Simulation summary

N12 predicts that orthorhombic CuGaHf2 (space group Amm2, orthorhombic) has a density of states within about 0.2 eV of the Fermi energy of 0.876 states/eV per atom and an average Fermi velocity of 3.425 10⁵ m/s.

PBEsol gives tetragonal LaSbSc (space group I4/mmm, tetragonal) a density of states within about 0.2 eV of the Fermi energy of 1.469 states/eV per atom, a G_Hill of 32.16 GPa, an aggregate Young's modulus Y (VRH) of 83.34 GPa, a c11 of 101.7 GPa, a c12 of 54.54 GPa and a c13 of 43.39 GPa.

optB88-vdW predicts that Y3Rh2In (space group P4/mmm) has a density of states within about 0.2 eV of the Fermi energy of 0.519 states/eV per atom.

LDA gives hexagonal Al3Cu3Pt2 (space group P-62m, hexagonal) (keeping the Ni2Cu3Al3 lattice) a density of states within about 0.2 eV of the Fermi energy of 0.247 states/eV per atom.

HSE06 predicts that Sc2PBi (space group P63/mmc) has a density of states within about 0.2 eV of the Fermi energy of 0.261 states/eV per atom, a G_Hill of 47.62 GPa, an aggregate Young's modulus Y (VRH) of 119.7 GPa, a c11 of 126.4 GPa, a c12 of 47.65 GPa and a c13 of 63.75 GPa.

r²SCAN gives Ti2AlRh (space group P4/mmm) a density of states within about 0.2 eV of the Fermi energy of 1.023 states/eV per atom and an average Fermi velocity of 3.350 10⁵ m/s.

PBEsol predicts that trigonal Cu2MgSi2Sr (space group P-3m1, trigonal) has a density of states within about 0.2 eV of the Fermi energy of 0.397 states/eV per atom, a G_Hill of 52.03 GPa, an aggregate Young's modulus Y (VRH) of 127.4 GPa, a c11 of 181.8 GPa, a c12 of 46.44 GPa and a c13 of 37.33 GPa.

vdW-DF-cx predicts that orthorhombic CV3 (space group Cmcm, orthorhombic) has a density of states within about 0.2 eV of the Fermi energy of 0.527 states/eV per atom.

rVV10 gives cubic Ni3Sb (space group Pm-3m, cubic) a density of states within about 0.2 eV of the Fermi energy of 0.965 states/eV per atom and an average Fermi velocity of 2.585 10⁵ m/s.

LDA gives orthorhombic AgRu2W (space group Cmcm, orthorhombic) (keeping the WRu2Ir lattice) a density of states within about 0.2 eV of the Fermi energy of 0.925 states/eV per atom.

HSE06 gives cubic Co3NPt (space group Pm-3m, cubic) (-1% isotropic strain within the (001) plane) a density of states within about 0.2 eV of the Fermi energy of 0.226 states/eV per atom, a spin polarization near the Fermi level of -61.04 %, a maximum site-projected spin moment of 2.263 Bohr magnetons, a strain-induced change in total energy of -17.69 meV atom⁻¹ and a mean in-plane stress σ∥ (positive = tensile) of -1.917 GPa.

r2SCAN-L predicts that Hf2MoSiC4 (space group P3m1) has a density of states within about 0.2 eV of the Fermi energy of 0.293 states/eV per atom.

r2SCAN+SOC predicts that rhombohedral BaH6Ir (space group R-3m, rhombohedral) has a density of states within about 0.2 eV of the Fermi energy of 0.131 states/eV per atom, a maximum site-projected spin moment of 0.692 Bohr magnetons and a max. abs. orbital moment on a single atom of 0.734 Bohr magnetons.

r2SCAN+SOC gives tetragonal AsBi2GaIn2 (space group I-4m2, tetragonal) (keeping the In2GaAsSb2 lattice) a density of states within about 0.2 eV of the Fermi energy of 0.058 states/eV per atom.

N12 gives trigonal Ge3S4Te2 (space group P-3m1, trigonal) (keeping the Hf3S4Te2 lattice) a density of states within about 0.2 eV of the Fermi energy of 0.684 states/eV per atom.

MS-PBEl gives tetragonal Mo7Nb (space group I4/mmm, tetragonal) a density of states within about 0.2 eV of the Fermi energy of 0.545 states/eV per atom.